Calculations on Ni-for-Ir substitution at the Σ5 (310)[001] symmetric tilt grain boundary in IrAl of CsCl type (lowest-energy site, one solute atom per 0.85 nm²) with r²SCAN yield a smallest Ni-Al spacing around the Ni solute of 2.44 angstrom, a smallest Ni-Ir spacing around the Ni solute of 2.54 angstrom, an atoms-in-molecules (AIM) charge of the Ni solute atom of -0.79 e, an on-site moment of the Ni solute by Hirshfeld population analysis of 0.00 μ_B and a Voronoi volume VV of solute Ni of 13.9 Å3.